DFT results

Q: What does HSE06 hybrid DFT give for GaAlSb2 (P-4m2)?
A: The E_form is -0.27 eV per atom.

Q: What does r2SCAN+rVV10 give for ZrCoGe2 (Cmcm)?
A: The E_form is -0.42 eV per atom.

In the lab, MgGeO3 (phase not stated) shows a formation enthalpy of -2.5046 eV/atom (298 K).
Task: estimate the r2SCANh result for MgGeO3 (R3c).
Answer: E_form -2.29 eV per atom

Q: What does HSE06 hybrid DFT give for Cu2HgSiSeS3 (Pmn21)?
A: The E_form is -0.49 eV per atom.